First-principles data

* TlBa2ReO6 [P2_1/c]: r2SCAN meta-GGA Wulff-shape surface energy Σγ_hkl A_hkl/ΣA_hkl 0.44 J m⁻², relative area of the most exposed facet family in the Wulff construction 48 %, Wulff shape flatness 1.08, elongation of the crystal's equilibrium form 1.04, sphericity of the Wulff shape 0.88, E_form (5 nm NP) -2.212 eV atom⁻¹
* RhGe16F31 [P1]: r2SCAN+D4 mass density 3.94 g/cm^3, decomposition energy (negative if stable) 68 meV per atom
* Fe3Pt5Si [P4/mmm]: r2SCAN meta-GGA formation energy -0.46 eV atom⁻¹
* BaLa2ZnSe5 [I4/mcm], neutral Se vacancy (V_Se), Se-rich: r2SCAN+rVV10 defect formation enthalpy ΔHf 2.95 eV
* Mg4In4SiTe12 [P3]: r2SCAN+rVV10 mean atomic volume 33.4 Å^3/atom
* CsThIr4Si4 [P4/mmm]: r2SCAN+rVV10 mass density 10.15 g/cm^3, decomposition energy (negative if stable) 110 meV per atom, cohesion energy 6.44 eV atom⁻¹, DOS at the Fermi level 0.50 per eV per atom
* HfNbS4 [P2/m], (001)-oriented surface: r2SCAN+rVV10 electron work function 5.51 eV
* MgGa2SiP4 [I-4], (100)-oriented surface: the study of adsorption in HSE06 (starting from r2SCAN's structures) E_ads(H) from HSE06 -0.37 eV
* MgPdWO6 [P312]: r2SCAN meta-GGA formation energy -1.81 eV atom⁻¹
* NbSb2 [C2/m], O interstitial (O_i): DFT (PBEsol) O binding energy (one added atom) 1.51 eV, ΔV_rel(O_i) 9.6 Å3, ΔM_tot of the cell on adding one O atom 0.00 μB
* CaAgPO4 [Cmcm]: r2SCAN meta-GGA mass density 4.49 g/cm^3, decomposition energy (negative if stable) 21 meV per atom, cohesion energy 5.20 eV atom⁻¹
* NdSbSiO6 [P312]: r2SCAN meta-GGA (remark: 4f moments left out) magnetic moment per atom 0.00 μB per atom
* HfV2O7 [Pmmn]: r2SCAN+U formation energy -2.75 eV atom⁻¹
* CuAlP4 [P4_2/n]: r2SCAN+rVV10 magnetic moment per atom 0.00 μB per atom
* Ni3IrPt6B [Cmcm]: r2SCAN meta-GGA mean atomic volume 13.5 Å^3/atom
* TiZnGa2 [P42/mmc]: r2SCAN meta-GGA mean atomic volume 14.8 Å^3/atom
* Sc10Zr5Ru10Ag9Si [I4]: r2SCAN meta-GGA mass density 7.87 g/cm^3, decomposition energy (negative if stable) 86 meV per atom, cohesion energy 5.12 eV atom⁻¹, DOS at the Fermi level 0.30 per eV per atom
* PbZn(BO3)2 [R-3], (10-14)-oriented surface, atoms: relaxed in HSE06: r2SCAN+rVV10 ionisation potential from a semi-local functional 7.69 eV, χ (semilocal DFT) 5.82 eV
* TiRh3Al2 [P-3m1]: r2SCAN meta-GGA bulk modulus K 214 GPa
* LiNi16IrO18 [Cm]: r2SCAN+U magnetic moment per atom 0.00 μB per atom
* GeSi4H2 [P3m1]: r2SCAN+D4 mean atomic volume 18.1 Å^3/atom
* NaPb12MoS14 [R-3], (2-1-13)-oriented surface: r2SCAN+rVV10 γ_surf 0.47 J m⁻²
* SiO2 [C2/m]: r2SCAN+rVV10 energy gain upon hole self-trapping 0.44 eV, energy of the self-trapped hole level above the valence band maximum 1.78 eV
* chalcopyrite In0.5Ga0.5Sb: r2SCAN meta-GGA calculated energy band gap 0.18 eV [experimental value: In0.5Ga0.5Sb (alloy, F-43m): band gap = 0.43 eV]
* ordered Bi2Te0.5S2.5 [P2/m]: r2SCAN+rVV10 G-modulus 20 GPa, modulus of elasticity 50 GPa
* Ba3YIn2O4 [P-42_1m]: r2SCAN meta-GGA mass density 5.75 g/cm^3, decomposition energy (negative if stable) 45 meV per atom, cohesion energy 5.08 eV atom⁻¹, DOS at the Fermi level 0.07 per eV per atom
* Zr4PdCuGe4P2S2 [P-4m2]: r2SCAN meta-GGA formation energy -1.03 eV atom⁻¹
* Hf9PdZn3Pb [P4mm]: r2SCAN+rVV10 elongation of the crystal's equilibrium form 1, Wulff shape flatness 1.53, relative area of the most exposed facet family in the Wulff construction 31 %, Wulff-shape surface energy Σγ_hkl A_hkl/ΣA_hkl 1.81 J m⁻², E_form (5 nm NP) 0.044 eV atom⁻¹, sphericity of the Wulff shape 0.91
* Hf2TiN3 [P-3m1]: r2SCAN meta-GGA formation energy -1.88 eV atom⁻¹
* BiAsO4 [C2/c]: DD-RSH-CAM with spin-orbit coupling calculated energy band gap 4.37 eV
* Pb12Ti11TcO35F [P1]: r2SCAN meta-GGA (remark: the magnetic order is undecided) magnetic moment per atom 0.07 μB per atom
* Cu2MgSnTe4 [I-42m], interstitial H: r2SCAN+rVV10 ΔV_rel(H_i) -1.8 Å3, ΔM_tot of the cell on adding one H atom 0.00 μB